Simulation summary

[r²SCAN shifted to the HSE06 gap] defect stannite Ga2ZnS4: zero-frequency electronic refractive index = 2.34, electronic part of the relative permittivity (ε_el) = 5.46, 589 nm refractive index = 2.44, birefringence in the long-wavelength limit = 0.018, Δn(589 nm) = 0.020, constringence = 18
[r²SCAN shifted to the HSE06 gap] SrZr4(PO4)6 (R-3): zero-frequency electronic refractive index = 1.66, electronic part of the relative permittivity (ε_el) = 2.75, 589 nm refractive index = 1.68, birefringence in the long-wavelength limit = 0.013, Δn(589 nm) = 0.014, constringence = 49
[r²SCAN+rVV10 shifted to the HSE06 gap] CsLi2BrCl2 (Cmcm): zero-frequency electronic refractive index = 1.64, electronic part of the relative permittivity (ε_el) = 2.68, 589 nm refractive index = 1.66, birefringence in the long-wavelength limit = 0.013, Δn(589 nm) = 0.014, constringence = 47
[r²SCAN+U shifted to the HSE06 gap] CrVP2O8F2 (No. 2): zero-frequency electronic refractive index = 2.16, electronic part of the relative permittivity (ε_el) = 4.68, 589 nm refractive index = 2.30, birefringence in the long-wavelength limit = 0.506, Δn(589 nm) = 0.467, photon energy hν at the 1 per micron onset of direct absorption = 1.77 eV
[r²SCAN shifted to the HSE06 gap] PbSr3Na2O6 (No. 12): zero-frequency electronic refractive index = 1.97, electronic part of the relative permittivity (ε_el) = 3.86, 589 nm refractive index = 2.05, birefringence in the long-wavelength limit = 0.008, Δn(589 nm) = 0.015, constringence = 12
[r²SCAN+rVV10 shifted to the HSE06 gap] C8H8N8S2Zn (No. 2): zero-frequency electronic refractive index = 1.78, electronic part of the relative permittivity (ε_el) = 3.15, 589 nm refractive index = 1.81, birefringence in the long-wavelength limit = 0.164, Δn(589 nm) = 0.186, constringence = 29
[r²SCAN shifted to the HSE06 gap with spin–orbit coupling] CaPbC2O6 (No. 148): zero-frequency electronic refractive index = 1.80, electronic part of the relative permittivity (ε_el) = 3.25, 589 nm refractive index = 1.84, birefringence in the long-wavelength limit = 0.183, Δn(589 nm) = 0.197, constringence = 31
[r²SCAN shifted to the HSE06 gap] RbHSO4 (No. 14): zero-frequency electronic refractive index = 1.52, electronic part of the relative permittivity (ε_el) = 2.31, 589 nm refractive index = 1.53, birefringence in the long-wavelength limit = 0.038, Δn(589 nm) = 0.039, constringence = 87 [lab value: refractive index 1.473 (at 589 nm, only one index listed)]
[r²SCAN+U shifted to the HSE06 gap] CoF3 (No. 15): zero-frequency electronic refractive index = 1.69, electronic part of the relative permittivity (ε_el) = 2.86, 589 nm refractive index = 1.74, birefringence in the long-wavelength limit = 0.082, Δn(589 nm) = 0.094, constringence = 19 [lab value: CoF3 (R-3c): refractive index 1.726 (at 589 nm, greatest principal value)]
[r²SCAN+rVV10 shifted to the HSE06 gap] Tl4K3RbCl8 (No. 166): zero-frequency electronic refractive index = 1.80, electronic part of the relative permittivity (ε_el) = 3.25, 589 nm refractive index = 1.85, birefringence in the long-wavelength limit = 0.007, Δn(589 nm) = 0.008, constringence = 26
[r²SCAN shifted to the HSE06 gap] LiNbO3-type SnZnO3 (No. 161): zero-frequency electronic refractive index = 1.97, electronic part of the relative permittivity (ε_el) = 3.90, 589 nm refractive index = 2.02, birefringence in the long-wavelength limit = 0.034, Δn(589 nm) = 0.034, constringence = 29
[r²SCAN shifted to the HSE06 gap] Pt2CuS4 (No. 10): zero-frequency electronic refractive index = 3.84, electronic part of the relative permittivity (ε_el) = 14.8, 589 nm refractive index = 4.84, birefringence in the long-wavelength limit = 0.755, Δn(589 nm) = 1.103, photon energy hν at the 1 per micron onset of direct absorption = 1.41 eV